Within r2SCAN, Zn_Al in Al2GaP2Sb (I-4m2, tetragonal) (1 in 10) is found to have a lattice constant a of 3.987 Å, a lattice constant c of 17.40 Å, a mean distance from the doped site to its 4 nearest neighbours of 2.497 Å and a change in volume per atom of -0.527 %.
MoO4Sn (I41md, tetragonal) was studied in PBEsol (remark: not the ground state), where its lattice constant a equals 6.627 Å, its lattice constant c equals 6.420 Å, its density equals 6.565 g/cm³, its mean distance to the nearest neighbour equals 2.018 Å and its shortest distance between two atoms equals 2.005 Å.
Within r2SCAN, Bi substituting for Mg in Mg2CuAlSe4 (I-42m) (1 in 8) is found to have a lattice constant a of 5.777 Å, a lattice constant c of 11.74 Å, a mean distance from the doped site to its 4 nearest neighbours of 2.895 Å and a change in volume per atom of 2.687 %.
Within PBEsol, Co substituting for Cr in Cr2InS4 (I41/amd) (1 in 8) is found to have a lattice constant a of 7.173 Å, a lattice constant c of 10.17 Å, a mean distance from the doped site to its 6 nearest neighbours of 2.309 Å and a change in volume per atom of -1.728 %.